compound  space group  system  functional  remark  result
gas-phase ion-pair formation e⁻ + SiCl3(hmds) → SiCl3⁻ + hmds⁺ (rearranged) + e⁻  -  hmds: bis(trimethylsilyl)amido  ωB97M-V//ωB97X-D3(BJ)  not checked against measurements  thermochemical reaction threshold ΔE(0 K) 7.45 eV
polar orthorhombic (Pca21) HfO2 with Ba on 3.12% of the cation sites and Ta on 6.25% of the cation sites  -  stress-free, one quasi-random Hf29Ta2BaO64 cell  HSE06  not checked against measurements  BH 203 GPa; isotropic aggregate shear modulus, (GV + GR)/2 109 GPa
bare m-HfO2(-111) surface  -  Cl atom (bonded to Mo; 2.4 Å above the adsorbate-free surface's top heavy atom) of intact adsorbed MoOCl4, surface coverage 0.76 nm⁻²  PBEsol ΔSCF on r2SCAN+rVV10 geometries  its lab check passed, but had no case like this  Cl 2p3/2 binding energy (referenced to the vacuum level of the adsorbate-free surface, calibrated to one measured line) 204.26 eV
rutile SnO2  P42/mnm  Cd on Sn's site, net spin 3 μB at charge +1 and 2 μB at charge 0, in a metastable form at charge 0  HSE06  such values missed their lab check  luminescence band width at 0 K for capture of an electron by the defect with charge +1 0.47 eV
α-Al2O3  R-3c  interstitial Pt, charge -1, spin 1/2, about C1 symmetry, nucleus: Al with 4 O at 1.77 to 2.00 Å, 2.29 Å from the atom with the most spin  DD-PBE0 on HSE06 geometries  this charge is never the stable one; the isotropic part lacks core polarization  a_iso(²⁷Al) 131 MHz; ²⁷Al anisotropic hyperfine constant b (A∥ = a + 2b) 6.33 MHz
Al2O3/cation-terminated In0.5Ga0.5As(001)  -  added F atom (bonded to 1 Ga at 1.87 Å and 1 Al at 2.10 Å with an angle of 120°; 0.5 Å into the amorphous Al2O3 from the interface) at a Ga dangling bond (backed by two As and one O) with added F (charge 0; at the interface) in a stack  r2SCAN ΔSCF on HSE06 geometries  atoms' shifts narrowly missed their lab check; one small model of the interface; the alloy is an ordered stand-in  F 1s line position on the binding-energy scale (In0.5Ga0.5As VBM at zero, calibrated to one measured line) 684.05 eV
alpha-quartz SiO2  P3_221  silicon-site rhenium (ReSi), charge +1, spin 1, about C2 symmetry, nucleus: O with 2 Si at 1.60 to 1.62 Å, 3.99 Å from the atom with the most spin, mean of 2 alike  HSE06  -  ¹⁷O isotropic hyperfine coupling constant -0.39 MHz; anisotropic part b of the ¹⁷O hyperfine interaction (A∥ = a_iso + 2b) -0.34 MHz; CQ(¹⁷O) -5.42 MHz; asymmetry parameter η 0.25; spin density integrated over the atom's Voronoi cell 0.002 electrons; Np↑ − Np↓ in the atom's PAW sphere 0.002 electrons
Br-adsorbed Rh(100) (θ = 10.5 Br/nm², initially adsorbate-free surface)  -  surface unit cell of 1.15 nm²  r2SCAN+rVV10  a rebuilt layer, which a real surface needn't reach; its electronic state is in doubt; r2SCAN+rVV10's magnetism here may be an artefact  ⟨q_Bader⟩, added Br, CN_Rh = 4 -0.21 e; mean Br-Rh bond length for added Br bonded to 4 Rh 2.585 Å